A C atom (in C4H10AlO3; bonded to 3 H and C) of the adsorbed product of the step O-AlEt2* + O3 → O-AlEt(CH2CH2-OOOH)* (earlier: AlEt3 monomer binds at O-H and loses Et as C2H6) on α-cristobalite SiO2(101) with 4.9 Q³ silanols/nm² (at a coverage of 0.61/nm²) was studied in r²SCAN+rVV10 (remark: the product may have lower forms), where its bond length C-H equals 1.09 Å, its bond length C-C equals 1.54 Å and its height above the adsorbate-free surface's top heavy atom equals 2.8 Å.

A C atom (in C5H7O2; bonded to H and 2 C) of reacted acetylacetone (enol) (split into C5H7O2 (on In) and H (on O)) on fluorinated (111) surface of cubic bixbyite In2O3 with 3.4 bridging F atoms per nm² (at a coverage of 0.56/nm²) was studied in r²SCAN+rVV10 (remark: other products may be lower), where its bond length C-H equals 1.08 Å, its shortest bond length C-C equals 1.39 Å, its longest bond length C-C equals 1.40 Å and its height above the adsorbate-free surface's top heavy atom equals 2.1 Å.